First-principles data

## gaseous [GaMe2(OMe)]2
PBE0-D3(BJ) results
molecular dipole: 0.09 D
E_HOMO: -7.02 eV
computed frontier orbital energy gap: 6.66 eV
zero-point vibrational correction: 601.2 kJ mol⁻¹
standard entropy S° at 298 K: 579 J/(mol K)
calculated harmonic wavenumber of the strongest IR absorption band: 1104 cm^-1

## gaseous InCl(NMe2), name: chloro(dimethylamido)indium
ωB97M-V without VV10//ωB97X-D3(BJ) results
μ_tot: 5.45 D